* Cs5Sr2Sb3 (I4/mmm), (100) surface, 8.8 Å film: DFT (r2SCAN) work function 2.09 eV
* SrScSn2Si2 (Amm2), (010) surface, 4.2 Å film: DFT (PBEsol) electronic DOS in a window of about ±0.2 eV centered on the Fermi energy 0.584 states/eV per atom
* (11-20) ZnGeCSe surface (R3m), 5.3 Å thick: DFT (PBE) mean nearest-neighbor separation 2.000 angstrom, height difference between the highest and lowest nuclei in the film 4.400 angstrom, shortest interatomic distance 1.529 angstrom
* Pt6AgAu5 (I4mm): EAM (force field) atomic volume 16.0 Å³ per atom
* GaAl3Sb3As (Amm2): PET-OMat-S (machine-learned potential) polycrystalline longitudinal elastic wave velocity vl 4.587 km/s, isotropic aggregate VS 2.628 km/s, Debye temperature ΘD from the average sound velocity 284.2 K
* monoclinic WO3 (P21/c), neutral O vacancy (site 1 of 6), 32-atom cell: DFT (PBE) (remark: doubtful) total spin magnetic moment of the cell 0.432 μB, largest single-site spin moment (m_max) 0.108 μB
* BiTeI (P3m1), sheet, 2 layers: HSE06@PBE calculated direct band gap 1.899 eV; vs measured: bulk BiTeI (P-3m1): band gap = 0.38 eV
* LaPd2Sb2 (P4/nmm), (100) surface, 9.3 Å film: DFT (PBEsol) E_surf 0.88 J/m^2
* HfZrC2 (P4/mmm), (110) surface, 4.6 Å film: PET-OMAD-S (machine-learned potential) E_surf 1.84 J/m^2
* (10-10) MoAl5 surface (P6_322), 12.7 Å thick: DFT (PBEsol) calculated E_gap 0.00 eV
* (001) Ca2InN surface (Cmcm), 7.5 Å thick: DFT (r2SCAN) work function 3.18 eV
* fcc nickel, neutral interstitial nickel, 27-atom supercell: DFT (PBE) maximum host-atom displacement 0.331 angstrom
* SnGeTe2 (Cm), (010) surface, 8.6 Å film: DFT (PBEsol) electron affinity (EA) 4.06 eV
* Zr3Cu4Si2 (P31m), neutral silicon vacancy, relative to the pure elements, supercell of 27 atoms: DFT (PBEsol) defect formation enthalpy ΔHf 3.58 eV
* MnP-type nickel monosilicide (Pnma), gold dopant on a nickel site, 25% Au doping: AM05 electronic DOS in a window of about ±0.4 eV centered on the Fermi energy 0.369 states/eV per atom
* (10-10) CrTaC2 surface (R-3m), 4.4 Å thick: DFT (PBEsol) work function 4.24 eV
* Fe3Ge (Pm-3m), (111) surface, 8.3 Å film: DFT (PBEsol) electronic DOS in a window of about ±0.2 eV centered on the Fermi energy 0.672 states/eV per atom, spin polarisation near the Fermi level -51.67 %, largest single-site spin moment (m_max) 2.262 μB
* (100) Cr2Tl surface (I4/mmm), 6.1 Å thick: DFT (PBE) (remark: doubtful) work function 4.28 eV
* lithium chloride (LiCl) (P6_3mc): DFT (LDA) calculated width of the largest electronic gap close to EF 5.506 eV, calculated ε(lowest unoccupied) − ε(highest occupied) 5.506 eV; vs measured: LiCl (rock-salt, Fm-3m): band gap = 9.5 eV (approximate)
* (010) polar orthorhombic zirconium oxide surface, 5.1 Å thick: DFT (PBEsol) mean nearest-neighbor separation 2.006 angstrom, height difference between the highest and lowest nuclei in the film 4.213 angstrom, shortest interatomic distance 1.958 angstrom
* InGaSe3 (R3m), sheet, 1 layer: DFT (LDA) electron effective mass m* 0.14 m_e
* (11-20) HfWN2 surface (P-6m2), 5.8 Å thick: DFT (PBEsol) work function 3.79 eV
* yttrium orthotantalate (YTaO4) (P2/c), (010) slab, 10.7 Å thick: PBE0@PBE ionization potential 9.22 eV
* LiCdSn (P6_3/mmc): DFT (PBE) electronic DOS in a window of about ±0.2 eV centered on the Fermi energy 0.387 states/eV per atom